Computed values

1. charge-compensated Al/Ti co-doped polar orthorhombic Hf0.5Zr0.5O2 (Pca2_1) with Al on 6.25% and Ti on 3.12% of cation sites and vacancies on 1.56% of O sites, zero external stress, one Zr15Hf14Al2TiO63 SQS supercell, one domain, index 1 for the long axis and 3 for the polar axis, pointing along P relative to fluorite: HSE06 (remark: not checked against measurements) piezoelectric constant e33 -1.49 C/m², piezoelectric constant e31 -2.42 C/m², piezoelectric constant e32 -1.74 C/m², piezoelectric constant e15 -0.35 C/m², piezoelectric constant e24 0.84 C/m²
2. ZnO (wurtzite), Y content 12.5% of cation sites, compensating cation vacancies 6.25% of cation sites, fully relaxed, single Zn39Y6O48 SQS, single domain: PBEsol (remark: not checked against measurements) piezoelectric constant e33 1.50 C/m², piezoelectric constant e31 -0.28 C/m², piezoelectric constant e15 -0.37 C/m², piezoelectric constant e31,f of a clamped film -0.98 C/m²
3. polar orthorhombic (Pca21) Hf0.5Zr0.5O2 with La on 12.5% of the cation sites and F on 6.25% of the anion sites, zero external stress, one Hf14Zr14La4O60F4 SQS supercell, one domain, index 1 for the long axis and 3 for the polar axis, pointing along P relative to fluorite: r²SCAN (remark: not checked against measurements) piezoelectric constant e33 -1.31 C/m², piezoelectric constant e31 -1.96 C/m², piezoelectric constant e32 -1.23 C/m², piezoelectric constant e15 -0.28 C/m², piezoelectric constant e24 0.61 C/m²
4. Ba- and W-codoped o-ZrO2 (Pca2₁), Ba at 3.12% and W at 3.12% of the cation sublattice, zero external stress, one Zr30BaWO64 SQS supercell, one domain, index 1 for the long axis and 3 for the polar axis, pointing along P relative to fluorite: r²SCAN (remark: not checked against measurements) piezoelectric constant e33 -2.28 C/m², piezoelectric constant e31 -3.73 C/m², piezoelectric constant e32 -2.30 C/m², piezoelectric constant e15 -0.48 C/m², piezoelectric constant e24 0.78 C/m²
5. polar orthorhombic (Pca21) HfO2 with Y on 3.12% of the cation sites and H on 1.56% of the anion sites, zero external stress, one Hf31YO63H SQS supercell, one domain, index 1 for the long axis and 3 for the polar axis, pointing along P relative to fluorite: PBEsol (remark: not checked against measurements) piezoelectric constant e33 -1.31 C/m², piezoelectric constant e31 -1.46 C/m², piezoelectric constant e32 -1.37 C/m², piezoelectric constant e15 -0.21 C/m², piezoelectric constant e24 0.66 C/m²
6. ZrO2:Sc (Pca2₁, 12.5% cation-site substitution, 3.12% of O sites vacant for charge balance), (001) layer strained biaxially by +2%, random alloy modelled by a single Zr28Sc4O62 SQS, no domain walls, long axis as 1 and polarization direction as 3, fluorite taken as the nonpolar reference: r²SCAN (remark: not checked against measurements; the polar phase is strongly distorted) piezoelectric constant e33 -1.48 C/m², piezoelectric constant e31 -2.32 C/m², piezoelectric constant e32 -1.82 C/m², piezoelectric constant e15 -0.33 C/m², piezoelectric constant e24 0.46 C/m²
7. wurtzite ZnO with Mn on 4.17% of the cation sites, stress-free, one quasi-random Zn46Mn2O48 cell, single domain: HSE06 (remark: not checked against measurements) piezoelectric constant e33 1.16 C/m², piezoelectric constant e31 -0.57 C/m², piezoelectric constant e15 -0.43 C/m², piezoelectric constant e31,f of a clamped film -1.13 C/m²
8. Zn- and W-codoped o-Hf0.5Zr0.5O2 (Pca2₁), Zn at 6.25% and W at 6.25% of the cation sublattice, zero external stress, one Hf14Zr14Zn2W2O64 SQS supercell, one domain, index 1 for the long axis and 3 for the polar axis, pointing along P relative to fluorite: HSE06 (remark: not checked against measurements) piezoelectric constant e33 -1.56 C/m², piezoelectric constant e31 -2.90 C/m², piezoelectric constant e32 -1.80 C/m², piezoelectric constant e15 -0.46 C/m², piezoelectric constant e24 0.54 C/m²